According to rev-vdW-DF2//r2SCAN+rVV10, the reaction SiH4 → SiH3* + H* (dissociative adsorption) on pristine Cu(111) surface (0.88 nm² surface cell) (remark: r2SCAN+rVV10 missed its lab check on barriers) has an activation energy from the adsorbed state of 0.02 eV, an ETS relative to separated reactants of -0.19 eV, a reverse activation energy of 0.49 eV and an overall activation energy, largest rise from any state to a later one of 0.02 eV.
At the rev-vdW-DF2//r2SCAN+rVV10 level, the reaction Ge (adatom) + Si (top layer) → Ge (top layer) + Si (adatom) (an adatom's exchange into the top layer) on clean Si0.75Ge0.25(001)-2×1, strained to the lattice of Si (−1.0%) (2.36 nm² cell) (remark: not checked against measurements; a spin crossing wasn't calculated; one random arrangement of the alloy) shows a forward reaction barrier, Ea,fwd of 1.19 eV and a reverse activation energy of 0.89 eV.
At the rev-vdW-DF2//r2SCAN+rVV10 level, the reaction NH2* + iPrOH → OiPr* + NH3 (iPrOH = isopropanol) on a-Si3N4 with 4.3 NH2/nm² and 4.3 NH/nm² (1.16 nm² supercell) (remark: r2SCAN+rVV10 missed its lab check on barriers; its edge-sharing tetrahedra may be unusually reactive; one patch of a glass that a learned potential made; the slab has a lower form) shows an activation barrier from the adsorbed state of 1.49 eV and an ETS relative to the separated reactants of 0.65 eV.
At the ωB97M-V//r2SCAN+rVV10 level, the reaction Ge2H6(g) → Ge2H5* + H* (dissociative adsorption; Ge2H5 goes to the Ge atom and H to the Si atom) at the two atoms of one dimer (bare Si and bare Ge) on otherwise H-covered Si(001)-2×1 (2.36 nm² cell) (remark: r2SCAN+rVV10 missed its lab check on barriers) shows an activation energy from the adsorbed state of 0.45 eV, an ETS relative to separated reactants of -0.20 eV, a reverse activation energy of 2.40 eV and an overall activation energy, largest rise from any state to a later one of 0.45 eV.
At the rev-vdW-DF2//r2SCAN+rVV10 level, the etch step (*O)2SiF(OH) + HF(g) + NH3(g) → (*O)SiF2(OH) + *OH + NH3(g) (HF breaking the Si-O back bond, with NH3 as the proton's relay) on amorphous SiO2 with 4.1 OH per nm² (at a site where one Si atom starts bonded to F at 1.59, O at 1.59, O at 1.61, O at 1.63 Å, 1.45 nm² cell) (remark: r2SCAN+rVV10 missed its lab check on barriers; one patch of a glass that a learned potential made; one site of one small amorphous model; the reference surface relaxed to a lower form; the surface is metastable, as it has a lower form) shows an activation energy from the adsorbed state of 0.58 eV, a transition state energy with respect to the separated reactants of -0.94 eV and an energy barrier of the back reaction from an intermediate of 0.28 eV.
At the r2SCAN+rVV10 level, the reaction benzotriazole → C6H4N3* + H* (by C-H scission) on clean molybdenum (110) surface (1.12 nm² supercell) (remark: this method missed its lab check on barriers) shows an activation barrier from the adsorbed state of 0.76 eV and an ETS relative to the separated reactants of -3.33 eV.
According to HSE06-D3(BJ)//r2SCAN+rVV10, the reaction H* + H* → H2(g) (recombinative desorption) at the two atoms of one dimer (Si-H and Si-H) on otherwise clean Si(001)-2×1 with one Sb atom in the nearest like top site not bonded to the site (2.36 nm² surface cell) (remark: r2SCAN+rVV10 missed its lab check on barriers) has a forward reaction barrier, Ea,fwd of 2.54 eV and an Ea,rev (from adsorbed products) of 0.53 eV.
According to rev-vdW-DF2//r2SCAN+rVV10, the reaction N-H* + Ru(cymene)(chd) → N-Ru(chd)(cymene·H)* (Ru(cymene)(chd) = (1,3-cyclohexadiene)(p-cymene)ruthenium) on (3 NH2 + 1 NH3) per 4 top Al atoms on AlN(0001) (1.00 nm² supercell) (remark: r2SCAN+rVV10 missed its lab check on barriers; a lower path may exist; crowded by its periodic images; the polar slab has an unscreened field) has an activation barrier from the adsorbed state of 2.60 eV and an ETS relative to the separated reactants of 1.82 eV.
At the r2SCAN+rVV10 level, the reaction Ge2H6(g) + H* → GeH3* + GeH4(g) (exchange with a surface group; the two bonds swap partners) at a surface Si atom on H-covered Si(001)-2×1, with one P atom just under the site (2.36 nm² cell) (remark: not checked against measurements; a lower path may exist; its electronic state is in doubt) shows an activation energy from the adsorbed state of 2.06 eV, an ETS relative to separated reactants of 1.72 eV, an Ea,rev (from adsorbed products) of 2.07 eV and a maximum uphill energy along the full pathway through desorption, from any state to any later one of 2.06 eV.
At the optB88-vdW//r2SCAN+rVV10 level, the reaction O-H* + HBpin → O-B(pin)* + H2 (HBpin = pinacolborane) on non-crystalline Al2O3 with 7.2 surface OH groups per square nanometer (1.11 nm² supercell) (remark: r2SCAN+rVV10 missed its lab check on barriers; a higher saddle may lie on the way; includes a surface proton's move; one patch of a glass that a learned potential made; other bonds change too; the slab has a lower form) shows an activation barrier from the adsorbed state of 0.82 eV.
According to r2SCAN+rVV10, the reaction Ru(EtCp)2 → C14H17Ru* + H* (by C-H scission; Ru(EtCp)2 = bis(ethylcyclopentadienyl)ruthenium) on bare Ru(0001) (1.01 nm² cell) (remark: this method missed its lab check on barriers; a higher saddle may lie on the way; crowded by its periodic images; the adsorbed molecule has a nearly broken bond) has an activation barrier from the adsorbed state of 0.34 eV.
At the optB88-vdW//r2SCAN+rVV10 level, the reaction N-H* + HfCl4 → N-HfCl3* + HCl on θ-TaN(0001), with a full layer of NH in the places of the next N (0.89 nm² cell) (remark: r2SCAN+rVV10 missed its lab check on barriers; its electronic state is in doubt) shows an activation barrier from the adsorbed state of 0.47 eV and an ETS relative to the separated reactants of -0.80 eV.